[r2SCAN+D3(BJ)-ATM] In6P5As (space group C2): average electron effective mass = 0.07 m_e
[DFT (PBEsol)] Sr3SiO5 (space group P4/ncc), H substituting for O (5-fold site), 1 in 20 (remark: doubtful: this method may have relaxed the cell to another structure than the given one): total spin moment per cell = 0.333 Bohr magnetons, maximum local spin moment = 0.021 Bohr magnetons
[DFT (PBEsol)] SnSi (space group P21): density = 5.394 g/cm^3, mean NN distance = 2.537 Å, lattice parameter a = 6.116 Å, lattice parameter b = 6.141 Å, c = 7.219 Å, cell angle beta (conventional cell) = 90.40 degrees
[DFT (PBEsol)] PtSbSe (space group Pmn21), (010) face, 10.3 Å thick film: WF = 4.4 eV
[DFT-LDA] CaCu2O3 (space group Pmmn), Sc substituting for Ca, 1 in 8: density of states N(E) averaged over approximately EF ± 0.4 eV = 0.299 states/eV per atom
[DFT-LDA] CuSn4 (space group P4/nbm), (101) surface, 6.4 Å film: γ_surf = 0.7 J/m²
[DFT (PBEsol)] Co2Pt (space group I4/mmm), neutral Pt-on-Co antisite defect, 27-atom supercell: mean radial shift ⟨Δr⟩ of the defect's first neighbours (negative if inward) = 0.051 Å, displacement d_max of the most displaced host atom = 0.124 Å
[r2SCAN meta-GGA] Ti3Te5 (space group P-1), P at the Te position (site 4 of 5), site fraction 1/20: density of states N(E) averaged over approximately EF ± 0.4 eV = 0.643 states/eV per atom
[DFT (PBEsol)] Sc4Ru7Ge6 (space group Im-3m), Si at the Ge position, site fraction 1/12: density of states N(E) averaged over approximately EF ± 0.4 eV = 0.741 states/eV per atom
[HSE06 hybrid DFT] SrAgAlGa5 (space group P4mm) (remark: doubtful: the cell and its end members may not have kept one structure): E_mix (ref. SrAgAl6 and SrAgGa6, both P4/mmm) = 12.36 meV per atom
[MACE-MPA-0 (machine-learned potential)] CsRbPuO2Br4 (space group Cm): formation energy per atom = -2.1 eV atom⁻¹
[r2SCAN+rVV10] beta-Y2Si2O7, Mn at the Y position, site fraction 1/6: energy of substitution = 5.8 eV
[r2SCAN+SOC] PtCu6 (space group R-3) (remark: doubtful: it includes the strain energy of another functional's geometry): formation energy per atom = -0.1 eV atom⁻¹
[DFT (PBEsol)] BaCu2Al3 (space group P6/mmm): density of states N(E) averaged over approximately EF ± 0.4 eV = 0.377 states/eV per atom
[r2SCAN+D4] LaSO (space group Cmce), (110) surface, 10.7 Å film: CBM depth below vacuum = 1.6 eV
[r2SCAN meta-GGA] AuCuSn2 (space group P1), Ga at the Sn position (site 3 of 6), site fraction 1/12: density of states N(E) averaged over approximately EF ± 0.4 eV = 0.336 states/eV per atom
[HSE06 hybrid DFT] Ca2Nb2O7 (space group Fd-3m), K at the Ca position, site fraction 1/8: energy of substitution = 5.0 eV
[r2SCAN meta-GGA] Lu3Ru2Ge3 (space group Cmcm), (010) face, 10.5 Å thick film: density of states N(E) averaged over approximately EF ± 0.2 eV = 0.465 states/eV per atom
[r2SCAN meta-GGA] Ba2Pt6GaAs (space group R-3m): lattice parameter a = 6.692 Å, c = 16.93 Å, density = 12.07 g/cm^3, mean NN distance = 2.628 Å, minimum nearest-neighbour distance = 2.449 Å
[r2SCAN meta-GGA] ThIrSi3 (space group I4mm), (100) face, 4.2 Å thick film: WF = 4.4 eV
[HSE06 hybrid DFT] NiCu2Al3 (space group P4/mmm), (110) surface, 10.4 Å film (remark: doubtful: it includes the strain energy of another functional's geometry): γ_surf = 1.2 J/m²
[r2SCAN meta-GGA] V2MoO6 (space group P42/mnm), (001) face, 16.5 Å thick film: density of states N(E) averaged over approximately EF ± 0.2 eV = 0.272 states/eV per atom, spin polarization near EF = 99.87 %
[r2SCAN+D3(BJ)] USOCl2 (space group R3m) (remark: doubtful): average electron effective mass = 6.92 m_e
[PET-OMAD-S (machine-learned potential)] SnW2MoS8 (space group Pmm2), Sb at the W position (site 1 of 2), site fraction 1/4 (remark: doubtful: it includes the strain energy of another functional's geometry): energy of substitution = 3.9 eV